Computed values

| compound | symmetry | case | functional | result |
|---|---|---|---|---|
| LaCoC2 | Cc | electron carriers | HSE06+SOC | Seebeck coefficient at 900 K (doping 1e+18 per cm³) -46 μV/K; Seebeck coefficient at 900 K (doping 1e+19 per cm³) -68 μV/K; Seebeck coefficient at 900 K (doping 1e+20 per cm³) -197 μV/K; Seebeck coefficient at 900 K (doping 1e+21 per cm³) -138 μV/K |
| Zn2TeSe | P3m1 | holes | HSE06+SOC | Seebeck coefficient at 300 K (doping 1e+18 per cm³) 385 μV/K; Seebeck coefficient at 300 K (doping 1e+19 per cm³) 199 μV/K; Seebeck coefficient at 300 K (doping 1e+20 per cm³) 71 μV/K; Seebeck coefficient at 300 K (doping 1e+21 per cm³) 24 μV/K |
| ZnNiPtO4 | Imma | - | r2SCAN+U | rms displacement along one axis at 298 K (Zn) 0.076 Å; rms displacement along one axis at 298 K (Ni) 0.066 Å; rms displacement along one axis at 298 K (Pt) 0.052 Å; rms displacement along one axis at 298 K (O) 0.070 Å |
| Sr2OTe | P4/nmm | temperature: 600 K | r2SCAN+rVV10 | median free path (heat carriers) 7.5 nm; median speed (heat carriers) 1.9 km/s; median lifetime (heat carriers) 3.7 ps |
| K3YV2O8 | P-3m1 | holes | r2SCAN+SOC | highest power factor over relaxation time (300 K) 24 ×10¹⁰ W/(m K² s); highest power factor over relaxation time (600 K) 30 ×10¹⁰ W/(m K² s); highest power factor over relaxation time (900 K) 30 ×10¹⁰ W/(m K² s) |
| Sr3SiO5 | I4/mcm | electrons | HSE06+SOC | Seebeck coefficient at 900 K (doping 1e+18 per cm³) -562 μV/K; Seebeck coefficient at 900 K (doping 1e+19 per cm³) -368 μV/K; Seebeck coefficient at 900 K (doping 1e+20 per cm³) -203 μV/K; Seebeck coefficient at 900 K (doping 1e+21 per cm³) -111 μV/K |
| CuNbS3 | Pnma | - | HSE06+SOC | undoped carriers of each sign (600 K) 1.7e+16 per cm³; undoped carriers of each sign (900 K) 8e+17 per cm³ |
| TmCuPb | P63mc | - | HSE | undoped carriers of each sign (300 K) 5.3e+20 per cm³; undoped carriers of each sign (600 K) 5.4e+20 per cm³; undoped carriers of each sign (900 K) 5.8e+20 per cm³ |
| MgZnGeO4 | P4122 | temperature: 600 K | r²SCAN | lattice thermal conductivity within one 100 nm grain (a) 5.0 W/(m K); lattice thermal conductivity within one 100 nm grain (b) 5.0 W/(m K); lattice thermal conductivity within one 100 nm grain (c) 5.6 W/(m K) |
| wadsleyite (Mg2SiO4) | - | - | r²SCAN | rms displacement at 298 K (O, a) 0.064 Å; rms displacement at 298 K (O, b) 0.064 Å; rms displacement at 298 K (O, c) 0.066 Å |
| Sn3Te4 | R-3m | - | r2SCAN+rVV10 | rms displacement along one axis at 0 K (Sn) 0.045 Å; rms displacement along one axis at 0 K (Te) 0.043 Å |
| Cd2ZnS3 | Imm2 | at 300 K | r²SCAN | frequency below which heat is carried in 100 nm grains (50%) 51 cm-1; frequency below which heat is carried in 100 nm grains (90%) 112 cm-1 |
| GeS2 | I-42d | - | r²SCAN | band gap's slope at 300 K (by thermal expansion) 0.14 meV/K; band gap's zero point shift (by thermal expansion) 16 meV; band gap's shift at 300 K (by thermal expansion) 59 meV |
| CaAg2F8 | I422 | holes | r2SCAN+SOC | Seebeck coefficient at 300 K (doping 1e+18 per cm³) 687 μV/K; Seebeck coefficient at 300 K (doping 1e+19 per cm³) 490 μV/K; Seebeck coefficient at 300 K (doping 1e+20 per cm³) 299 μV/K; Seebeck coefficient at 300 K (doping 1e+21 per cm³) 152 μV/K |
| MgBe2Se3 | Cc | - | r²SCAN | rms displacement at 298 K (Se, a) 0.088 Å; rms displacement at 298 K (Se, b) 0.087 Å; rms displacement at 298 K (Se, c) 0.090 Å |
| CaMg2CrN4 | Pmn21 | holes | r2SCAN+SOC | Seebeck coefficient at 600 K (doping 1e+18 per cm³) 798 μV/K; Seebeck coefficient at 600 K (doping 1e+19 per cm³) 600 μV/K; Seebeck coefficient at 600 K (doping 1e+20 per cm³) 402 μV/K; Seebeck coefficient at 600 K (doping 1e+21 per cm³) 210 μV/K |
| HgCd4Te5 | R3m | temperature: 300 K | r2SCAN+rVV10 | cubic forces at classical thermal displacements percent of harmonic 25; four phonon percent of heat carrying phonons scattering 37; tunnelling percent of conductivity 8 |
| ZrNb(PO4)3 | R3c | - | HSE | electronic permittivity 2.96; refractive index 1.72; birefringence 0.032; reflectance below the gap 0.070; electronic polarisability 23.8 Å³ per formula unit |
| LiAl2(OH)6Cl layered double hydroxide | - | - | r2SCAN+rVV10 | formation energy -1.96 eV/atom |
| Na3WO4Cl | P4/nmm | - | r²SCAN | nearest neighbours (W–O) 1.78 Å; nearest neighbours (Na–O) 2.33 Å; nearest neighbours (Na–Cl) 2.58 Å |
| MgFe6Ge6 | P6/mmm | - | r²SCAN | mean on site force constant (Mg) 57 N/m; mean on site force constant (Fe) 160 N/m; mean on site force constant (Ge) 131 N/m |
| ScSbTe3 | Pnma | temperature: 600 K | r2SCAN+rVV10 | frequency below which heat is carried (50%) 28 cm-1; frequency below which heat is carried (90%) 80 cm-1 |
| SrHfN2 | P4/nmm | - | r²SCAN | mean longitudinal polar phonon 49 meV |
| SrTi(PO4)2 | C2/c | electron carriers | r2SCAN+SOC | Seebeck coefficient at 300 K (doping 1e+18 per cm³) -753 μV/K; Seebeck coefficient at 300 K (doping 1e+19 per cm³) -555 μV/K; Seebeck coefficient at 300 K (doping 1e+20 per cm³) -356 μV/K; Seebeck coefficient at 300 K (doping 1e+21 per cm³) -154 μV/K |